DFT results

According to transition-state theory on r2SCAN+rVV10, the reaction CHO2* + H2O → HCOOH + OH* at a full inhibitor layer of HCOOH (bound by HCOOH + OH* → CHO2* + H2O; 4.1 per nm²) on amorphous SiO2 with 4.1 OH per nm² (1.45 nm² cell, gas at 10 Pa) (remark: this method missed its lab check on layers' densities and losses; one patch of a glass that a learned potential made; the reference surface relaxed to a lower form; the slab has a lower form) has a 250 °C desorption rate constant of the gaseous product, as log10(k/s⁻¹) of 12.0 and a log10 of the reaction probability at 250 °C of -2.4.
At the transition-state theory on optB88-vdW//r2SCAN+rVV10 level, the reaction N-H* + Si2H6 → N-SiH3* + SiH4 on amorphous Si$_{3}$N$_{4}$, surface groups: 4.3 NH$_{2}$/nm² + 4.3 NH/nm² (1.16 nm² cell, gas at 10 Pa) (remark: not checked against measurements; its edge-sharing tetrahedra may be unusually reactive; one patch of a glass that a learned potential made; the slab has a lower form; with estimated vibrations) shows a 250 °C desorption rate constant of the gaseous product, as log10(k/s⁻¹) of 12.4.
According to transition-state theory on r2SCAN+rVV10, the reaction C3H7O* + H* → iPrOH at a full inhibitor layer of isopropanol (bound by iPrOH + OH* → C3H7O* + H2O; 3.6 per nm²) on amorphous Al$_{2}$O$_{3}$ film surface with an areal OH density of 7.2/nm² (1.11 nm² cell) (remark: this method missed its lab check on layers' densities and losses; one patch of a glass that a learned potential made; the slab has a lower form) has a 250 °C desorption rate constant of the gaseous product, as log10(k/s⁻¹) of 9.4.
At the transition-state theory on ωB97M-V//r2SCAN+rVV10 level, the reaction Ru(tmm)(CO)3 → Ru(tmm)(CO)2* + CO (Ru(tmm)(CO)3 = tricarbonyl(trimethylenemethane)ruthenium) at a full inhibitor layer of acetic acid (bound by AcOH + OH* → C2H3O2* + H2O; 4.1 per nm²) on amorphous TiO$_{2}$ film surface with an areal OH density of 4.1/nm² (1.46 nm² cell, gas at 10 Pa) (remark: not checked against measurements; one patch of a glass that a learned potential made; with estimated vibrations) shows a 250 °C desorption rate constant of the gaseous product, as log10(k/s⁻¹) of 12.9.
At the transition-state theory on r2SCAN+rVV10 level, the reaction C5H7O2* + H* → Hacac at a full inhibitor layer of acetylacetone (enol) (bound by Hacac + OH* → C5H7O2* + H2O; 3.3 per nm²) on amorphous HfO$_{2}$ film surface with an areal OH density of 6.7/nm² (1.19 nm² cell) (remark: this method missed its lab check on layers' densities and losses; one patch of a glass that a learned potential made) shows a 250 °C desorption rate constant of the gaseous product, as log10(k/s⁻¹) of 3.7.
At the transition-state theory on ωB97M-V//r2SCAN+rVV10 level, the reaction Si-H* + BuPO3H2 → Si-O2P(OH)Bu* + H2 (BuPO3H2 = butylphosphonic acid) on H-passivated Si(100)-2×1 with each dimer atom bonded to one H (1.18 nm² cell, gas at 10 Pa) (remark: not checked against measurements) shows a 250 °C desorption rate constant of the gaseous product, as log10(k/s⁻¹) of 12.6.